{"compound": "YSi2(001) [I41/amd] on Na(100) [Im-3m]", "method": "r²SCAN+rVV10", "W_sep [J m⁻²]": 0.973, "shortest interatomic distance across the interface [angstrom]": 2.79, "contact potential difference Φ(YSi2) − Φ(Na) [eV]": 1.84}
{"compound": "C2/m CuAl(001) on Pm-3m Ca3PN(110)", "method": "r²SCAN+rVV10", "remark": "this method failed a lab check: work of separation", "W_sep [J m⁻²]": 1.90}
{"compound": "InGaAs2(112) [P-4m2] [zincblende (110)] on AlO2H(100) [Pnma]", "method": "r²SCAN+rVV10", "W_sep [J m⁻²]": 0.528, "shortest interatomic distance across the interface [angstrom]": 2.27, "interface dipole [eV]": 0.875}
{"compound": "Fm-3m Al(100) on Ibam SiSe2(010)", "method": "r²SCAN+rVV10", "remark": "this method failed a lab check: work of separation", "W_sep [J m⁻²]": 0.251}
{"compound": "NbAu2(10-10) [P6/mmm] on ZrIr3(111) [Pm-3m]", "method": "r²SCAN+rVV10", "W_sep [J m⁻²]": 5.60, "shortest interatomic distance across the interface [angstrom]": 2.59, "contact potential difference Φ(NbAu2) − Φ(ZrIr3) [eV]": -0.753}
{"compound": "Ru(0001)/N-terminated TaN(10−12) (tungsten carbide type) interface", "method": "r²SCAN+rVV10", "W_sep [J m⁻²]": 3.07, "work of adhesion (lesser of the work of separation and twice the metal surface energy) [J m⁻²]": 3.07, "equilibrium wetting angle θeq [deg]": 93.1, "interfacial distance [angstrom]": 1.57}
{"compound": "ZrSiS(001) [P4/nmm] on BN(0001) [P63/mmc]", "method": "r²SCAN+rVV10", "remark": "this method failed a lab check: work of separation", "W_sep [J m⁻²]": 0.338}
{"compound": "Ta(111) [Im-3m] on V2MoO8(010) [Cmm2]", "method": "r²SCAN+rVV10", "remark": "this method failed a lab check: work of separation", "W_sep [J m⁻²]": 4.14}
{"compound": "VTc(110) [Pm-3m] on Ru(10-10) [P63/mmc], fit 4", "method": "r²SCAN+rVV10", "W_sep [J m⁻²]": 5.89, "shortest interatomic distance across the interface [angstrom]": 2.20, "contact potential difference Φ(VTc) − Φ(Ru) [eV]": -0.132}
{"compound": "Na3AgO2(110) [Ibam] on BaZrO3(100) [Pm-3m]", "method": "r²SCAN+rVV10", "W_sep [J m⁻²]": 1.91, "shortest interatomic distance across the interface [angstrom]": 1.99, "interface dipole [eV]": -1.84}
{"compound": "I4/m Nb5Se4(110) on Pnma InSbS3(001)", "method": "r²SCAN+rVV10", "remark": "this method failed a lab check: work of separation", "W_sep [J m⁻²]": 0.446}
{"compound": "Fm-3m SrO(100) on I41/a CaWO4(001)", "method": "r²SCAN+rVV10", "W_sep [J m⁻²]": 0.617, "shortest interatomic distance across the interface [angstrom]": 2.60, "interface dipole [eV]": -0.394}
{"compound": "P2/c Lu2WO6(001) on Fd-3m Gd2Sn2O7(110)", "method": "r²SCAN+rVV10", "W_sep [J m⁻²]": 1.70, "shortest interatomic distance across the interface [angstrom]": 1.95, "interface dipole [eV]": 0.758}
{"compound": "TiTe2(0001) [P-3m1] on CdS(11-20) [P63mc]", "method": "r²SCAN+rVV10", "remark": "this method failed a lab check: work of separation", "W_sep [J m⁻²]": 0.273}
{"compound": "FeRh(100) [Pm-3m] on FePt(001) [P4/mmm]", "method": "r²SCAN+rVV10", "W_sep [J m⁻²]": 4.09, "shortest interatomic distance across the interface [angstrom]": 2.30, "contact potential difference Φ(FeRh) − Φ(FePt) [eV]": -0.555}
{"compound": "Pt(111) [Fm-3m] on 4H SiC(11-20)", "method": "r²SCAN+rVV10", "remark": "this method failed a lab check: work of separation", "W_sep [J m⁻²]": 4.24}
{"compound": "Pnnm InS(010) on R-3m Sr2NI(0001), fit 2", "method": "r²SCAN+rVV10", "W_sep [J m⁻²]": 0.485, "shortest interatomic distance across the interface [angstrom]": 2.96, "interface dipole [eV]": -0.0591}
{"compound": "Co2Si(100) [Pnma] on InTaO4(010) [P2/c]", "method": "r²SCAN+rVV10", "remark": "this method failed a lab check: work of separation", "W_sep [J m⁻²]": 2.19}
{"compound": "RbHoSe2(10-14) [R-3m] on Cu3VS4(110) [P-43m]", "method": "r²SCAN+rVV10", "W_sep [J m⁻²]": 0.825, "shortest interatomic distance across the interface [angstrom]": 2.26, "interface dipole [eV]": -0.669}
{"compound": "ZrTe3(001) [P21/m] on Pt2Si(100) [I4/mmm]", "method": "r²SCAN+rVV10", "W_sep [J m⁻²]": 1.40, "shortest interatomic distance across the interface [angstrom]": 2.67, "contact potential difference Φ(ZrTe3) − Φ(Pt2Si) [eV]": -0.456}
{"compound": "MoSi2(001) [I4/mmm] on SrZrN2(10-14) [R-3m]", "method": "r²SCAN+rVV10", "remark": "this method failed a lab check: work of separation", "W_sep [J m⁻²]": 1.46}
{"compound": "ZrSi2(010) [Cmcm] on MoO2(100) [P42/mnm], fit 3", "method": "r²SCAN+rVV10", "W_sep [J m⁻²]": 2.32, "shortest interatomic distance across the interface [angstrom]": 2.01, "contact potential difference Φ(ZrSi2) − Φ(MoO2) [eV]": -2.77}
{"compound": "WP2(010) [Cmc21] on HfRu(100) [Pm-3m]", "method": "r²SCAN+rVV10", "W_sep [J m⁻²]": 3.93, "shortest interatomic distance across the interface [angstrom]": 2.53, "contact potential difference Φ(WP2) − Φ(HfRu) [eV]": 0.698}
{"compound": "P-6m2 NbN(10-10) on I-4 InPS4(100)", "method": "r²SCAN+rVV10", "remark": "this method failed a lab check: work of separation", "W_sep [J m⁻²]": 0.229}